DFT results

Within r2SCAN meta-GGA, a single chromium impurity atom in β-diniobium carbide (P-31m) is found to have a heat of solution of Cr of 1.21 eV, a heat of solution of Cr at saturation of 1.21 eV and a change of volume by one atom of Cr of -4.6 Å³.
Within r2SCAN meta-GGA, a single chromium impurity atom in Ta5Si3N (P6_3/mcm) is found to have a heat of solution of Cr of -0.16 eV, a heat of solution of Cr at saturation of -0.05 eV and a change of volume by one atom of Cr of -5.0 Å³.
Within GGA-PBEsol, a single chromium impurity atom in Ti5Ga2N3 (R-3m) is found to have a heat of solution of Cr of 0.46 eV, a heat of solution of Cr at saturation of 0.54 eV and a change of volume by one atom of Cr of -4.4 Å³.
Within r2SCAN meta-GGA, a single chromium impurity atom in TiZr2N (Immm) is found to have a heat of solution of Cr of 0.95 eV, a heat of solution of Cr at saturation of 0.95 eV and a change of volume by one atom of Cr of -2.8 Å³.